DFT results

Compound	Symmetry	Functional	Remark	Energy of mixing ΔE_mix (reference states: SnGe4Se3Te2 and SnGe4S3Te2, both in space group I4mm) [meV per atom]
ordered Sn0.2Ge0.8Se0.5S0.1Te0.4	Amm2, No. 38	DFT-LDA	doubtful: it includes the strain energy of another functional's geometry	-3.667